First-principles data

magnesium at the coherent interface between copper (111) and bilayer hexagonal BN, site of lowest segregation energy, one solute atom per 0.66 nm², near-coincidence match of 1:1 surface cells, in-plane rotation 0°, misfit accommodated by straining BN 0.7% and 0.7% by r²SCAN+rVV10 (remark: an idealized interface, with no sites tried inside the BN) => nearest N neighbor distance of the Mg solute 2.53 Å, nearest Cu neighbor distance of the Mg solute 2.62 Å, nearest B neighbor distance of the Mg solute 3.02 Å, Bader charge on the Mg solute atom 1.57 e, Voronoi volume of the Mg solute 15.2 Å³
a C vacancy near the interface of SiO2 on 4H-SiC(1-100), 0.2 Å into the 4H-SiC from interface 1, at a site bonded to 1 O + 3 Si by hybrid DFT (HSE06) (remark: one site in one model; the defect moves or rebonds away from this site; its rebonding leaves an atom further out short of a bond; this method missed its lab check) => vertical charge transition level (charge +1 to 0) above the valence-band maximum of 4H-SiC 2.15 eV, E(q = 0, geometry of q = +1) − E(q = 0, relaxed geometry) 0.65 eV, configuration-coordinate difference ΔQ between the +1 and 0 charge states 1.5 amu^½ Å
MoCp(CO)2(NO) adsorbed on Mo(321) precovered with 10.8 H per nm², slab area 1.67 × 10⁻¹⁴ cm² per cell by rev-vdW-DF2 (remark: this method missed its lab check on clean surfaces; an adsorbed state may be short-lived) => energy of adsorption (negative = exothermic) -4.78 eV
Br diffusion in Rh (bulk) by DFT (PBEsol) (remark: the same calculation in r2SCAN missed its lab check) => energy difference between substitutional Br and the most stable state of Br there 0.00 eV, E(Br_Rh + V_Rh pair) − E(most stable Br state there) 1.06 eV